{"formula": "AgP2VSe6", "sg": "C2", "case": "sheet, 2 layers", "xc": "rev-vdW-DF2", "highest spin moment of any atom [μ_B]": 1.827}
{"formula": "SnCSi10", "sg": "Cm", "xc": "AM05", "remark": "doubtful: it includes the strain energy of another functional's geometry", "mixing enthalpy with respect to Amm2 SnSi5 and Amm2 CSi5 [meV per atom]": 12.85}
{"formula": "Si3GeO8", "sg": "P-4m2", "xc": "DFT-LDA", "theoretical energy gap [eV]": 4.9}
{"formula": "(11-20) CdPbSeTe surface", "sg": "R3m", "case": "6.4 Å thick film", "xc": "DFT (PBEsol)", "electron affinity (EA) [eV]": 3.2}
{"formula": "zinc-blende InAs", "case": "neutral indium antisite on the arsenic site, In-rich limit, 32-atom supercell", "xc": "DFT (PBE)", "remark": "doubtful", "defect formation enthalpy ΔH_f [eV]": 1.4}
{"formula": "Si3Ge3N8", "sg": "Pm", "case": "neutral silicon vacancy (site 2 of 3), 28-atom cell, μ_i = μ_i(pure element)", "xc": "PBEsol+D3(BJ)", "remark": "doubtful: it includes the strain energy of another functional's geometry", "defect formation enthalpy ΔH_f [eV]": 11.9}
{"formula": "MoReS2Te2", "sg": "P3m1", "case": "antimony atom occupying a tellurium lattice site (next to 3 Re), 1-in-8 replacement", "xc": "optB88-vdW", "remark": "doubtful: it includes the strain energy of another functional's geometry", "ΔE_sub [eV]": -0.3}
{"formula": "(110) L10 FeNi surface", "sg": "P4/mmm", "case": "5.3 Å thick film", "xc": "DFT (PBE)", "work function Φ [eV]": 4.6}
{"formula": "B1 LaS", "case": "selenium atom occupying a sulfur lattice site, dopant: Se, 3.7%", "xc": "DFT (PBEsol)", "average DOS within approximately ±0.4 eV of the Fermi level [states/eV per atom]": 0.498}
{"formula": "Cu2Na2TeO6", "sg": "C2/m", "case": "neutral sodium antisite on the copper site, 33-site supercell", "xc": "DFT (PBEsol)", "total magnetization of the cell [μ_B]": 0.000, "highest spin moment of any atom [μ_B]": 0.535}
{"formula": "CuO", "sg": "P42/mmc", "case": "(101) surface, 7.7 Å film", "xc": "DFT (r2SCAN)", "surface energy [J m⁻²]": 0.8}
{"formula": "(100) α-LiSiNO surface", "case": "7.8 Å thick film", "xc": "WC", "electron affinity (EA) [eV]": 2.5}
{"formula": "(11-20) Cd5S2SeTe2 surface", "sg": "R3m", "case": "4.3 Å thick film", "xc": "DFT (PBEsol)", "IP [eV]": 5.6}
{"formula": "(11-20) LaRbF4 surface", "sg": "R-3m", "case": "6.2 Å thick film", "xc": "DFT-LDA", "⟨d_NN⟩ [Å]": 2.354, "slab thickness between the outermost nuclei [Å]": 4.615, "minimum interatomic distance [Å]": 2.223}
{"formula": "GaLaO3", "sg": "I4/mcm", "xc": "DFT (PBEsol)", "formation enthalpy [eV per atom]": -2.8}
{"formula": "MnFeCo2Ni4", "sg": "Pmm2", "case": "Cu substituting for Co (next to 2 Co, 2 Fe, 2 Mn and 6 Ni), 25% Cu", "xc": "DFT (r2SCAN)", "average DOS within approximately ±0.4 eV of the Fermi level [states/eV per atom]": 0.656, "degree of spin polarisation around E_F [%]": -52.47, "total magnetization of the cell [μ_B]": 23.49, "highest spin moment of any atom [μ_B]": 3.467}